Computed values

diindium pentatelluride(II) (space group C2/c, no. 15), sheet, 3 layers by vdW-DF-cx => EA 4.3 eV
SrSiAs2, (110) film, about 10 Å thick (on the ordered crystal's own axes) by DFT (LDA) => EA 3.4 eV
lead cyanamide (space group Pnma, no. 62), sheet, 1 layer by HSE12s => EA 2.0 eV
calcium zirconate, (010) film, about 10 Å thick (on the ordered crystal's own axes), with Zn for the outermost Ca by DFT-r2SCAN => EA 3.5 eV